{"compound": "NbNaO₂S", "space_group": "P4/mmm, no. 123", "system": "at 5 GPa", "method": "DFT (PBEsol)", "remark": "doubtful", "electron effective mass [electron masses]": 0.23}
{"compound": "Al4GaP4Sb", "space_group": "Cm", "method": "DFT (PBE)", "remark": "doubtful", "electron effective mass [electron masses]": 0.35}
{"compound": "Mg2STe", "space_group": "Cm", "method": "DFT (PBE)", "electron effective mass [electron masses]": 0.24}
{"compound": "B2S2Te", "space_group": "I41md", "method": "DFT (PBEsol)", "electron effective mass [electron masses]": 0.89}